{"formula": "amorphous InGaZnO4 slab bearing 6.9 OH per square nanometer of surface", "case": "band of the O-H stretch of OH bonded to two Zn (one mode per cell) at the reacting site after the step O-H* + O-AlMe2* → (O)2AlMe* + CH4 (earlier: AlMe3 monomer binds at O-H and loses Me as CH4), slab model with a cell area of 1.2 nm²", "xc": "r2SCAN+rVV10", "remark": "one small patch, and a learned potential made the glass; noisy force constants; the product may have lower forms", "Cartesian force constant of the bonded pair projected onto the bond axis [eV/Å²]": 48.0}